First-principles data

Ta in place of one Pd atom 1.9 Å below the Pd(100) surface by rev-vdW-DF2 (remark: this method missed its lab check on pure metals) → substitution energy (Ta taken from solid Ta, Pd returned to solid Pd) -3.37 eV, segregation energy (from the like site 3.9 Å deep, negative if this site is favored) -0.22 eV
Rh_Pd in a-Pd₈₀Si₂₀, average over sites by r²SCAN (remark: not checked against measurements; a learned potential made the glass) → substitution energy (against bulk Rh and bulk Pd) 0.33 eV
Cu_Co defect 3.8 Å beneath the Co/Si-terminated (110) surface of CoSi₂ by BEEF-vdW on rescaled rev-vdW-DF2 geometries (remark: the same calculation in rev-vdW-DF2 missed its lab check on pure metals) → substitution energy (Cu taken from solid Cu, Co returned to ferromagnetic solid Co) 1.46 eV
B-doped Mo(110) (one substitutional dopant, site 2.1 Å below the surface) by r2SCAN+rVV10 on rescaled rev-vdW-DF2 geometries (remark: the same calculation in rev-vdW-DF2 missed its lab check on pure metals) → substitution energy (B taken from gaseous BH3 minus 3/2 H2, Mo returned to solid Mo) 0.94 eV, segregation energy (from the like site 4.4 Å deep, negative if this site is favored) -0.10 eV
Hf in place of one Si atom 4.4 Å below the Co/Si-terminated CoSi(100) surface by BEEF-vdW on rescaled rev-vdW-DF2 geometries (remark: the same calculation in rev-vdW-DF2 missed its lab check on pure metals; the clean slab may be magnetic) → substitution energy (Hf taken from solid Hf, Si returned to solid Si) 1.09 eV
S_Al defect 2.2 Å beneath the Al/Ir-terminated (110) surface of IrAl by r2SCAN+rVV10 on rescaled rev-vdW-DF2 geometries (remark: the same calculation in rev-vdW-DF2 missed its lab check on pure metals) → substitution energy (S taken from gaseous H2S minus H2, Al returned to solid Al) 3.91 eV, segregation energy (from the like site 4.4 Å deep, negative if this site is favored) -0.95 eV
In in place of one Rh atom 4.0 Å below the Rh(110) surface by rev-vdW-DF2 (remark: this method missed its lab check on pure metals) → substitution energy (In taken from gaseous InH3 minus 3/2 H2, Rh returned to solid Rh) -2.36 eV, segregation energy (from the like site 5.2 Å deep, negative if this site is favored) -0.09 eV
Ge-doped Cu(100) (one substitutional dopant, site 1.8 Å below the surface) by RPBE on rescaled rev-vdW-DF2 geometries (remark: the same calculation in rev-vdW-DF2 missed its lab check on pure metals) → substitution energy (Ge taken from solid Ge, Cu returned to solid Cu) 0.14 eV, segregation energy (from the like site 5.4 Å deep, negative if this site is favored) 0.14 eV